DFT results

SrPd$_3$Al$_5$ (Cmcm) | DFT-r2SCAN | unscreened Drude plasma frequency ħω_p 4.40 eV | unscreened plasma energy (minimum over polarisation directions) 2.79 eV | energy of the lowest-lying plasmon 14.30 eV | −ε$_1$/ε$_2$ at 633 nm 1.0 | percentage of solar radiation absorbed by an opaque slab 34 % | VLT (10 nm film) 42 %
ZnSc$_6$Se$_5$ (C2/m) | DFT-r2SCAN | unscreened Drude plasma frequency ħω_p 3.40 eV | unscreened plasma energy (minimum over polarisation directions) 3.29 eV | energy of the lowest-lying plasmon 17.90 eV | −ε$_1$/ε$_2$ at 633 nm 0.17 | percentage of solar radiation absorbed by an opaque slab 54 % | VLT (10 nm film) 49 %
Mg$_3$Pd$_4$Ga$_4$ (Immm) | DFT-r2SCAN | unscreened Drude plasma frequency ħω_p 5.27 eV | unscreened plasma energy (minimum over polarisation directions) 4.82 eV | energy of the lowest-lying plasmon 13.26 eV | −ε$_1$/ε$_2$ at 633 nm 0.98 | percentage of solar radiation absorbed by an opaque slab 25 % | VLT (10 nm film) 28 %
trimanganese carbide (Mn$_3$C) (Cmcm) | DFT-r2SCAN | unscreened Drude plasma frequency ħω_p 2.93 eV | unscreened plasma energy (minimum over polarisation directions) 2.37 eV | energy of the lowest-lying plasmon 13.23 eV | percentage of solar radiation absorbed by an opaque slab 47 % | VLT (10 nm film) 20 % | spectral width of the indefinite-permittivity range 0.00 eV